the reaction Co(iPr-amd)* + O* → Co* + CH3CH(CH3)NC(CH3)(O)NCH(CH3)CH3* on Co(0001) (iPr-amd: N,N'-diisopropylacetamidinate) was studied in r2SCAN+rVV10//rev-vdW-DF2 (remark: this method puts whole depositions too far uphill), where its ΔE_rxn (species adsorbed separately) equals 1.07 eV. Within optB88-vdW//rev-vdW-DF2, the reaction TaF* → Ta* + F* on Si-terminated TaSi2(10-12) precovered with 3.9 Cl per nm² (1.53 nm² cell) (remark: this method puts whole depositions too far uphill; an adsorbed state may be short-lived) is found to have a ΔE_rxn (species adsorbed separately) of 1.17 eV. scission of Zr(CH3)2* into Zr(CH3)* and CH3* on Al-terminated ZrAl3 (110) in the D0₂₃ (ZrAl3-type) structure was studied in RPBE//rev-vdW-DF2 (remark: this method puts whole depositions too far uphill), where its ΔE_rxn (species adsorbed separately) equals 0.20 eV. Within r2SCAN+rVV10//rev-vdW-DF2, the reaction SiH4* → SiH3* + H* on Si-terminated tetragonal MoSi2(112) precovered with 3.6 (Cp) per nm² (1.65 nm² surface supercell) (remark: not checked against measurements; the layer rearranges into a higher form than its reference, and a lower one may exist; the search may have missed a lower arrangement of the layer) is found to have a ΔE_rxn (species adsorbed separately) of -0.47 eV.